Calculations on ordered Ga0.5Al0.5As (F-43m) with DFT-PBEsol yield a V/N of 23.0 A^3/atom.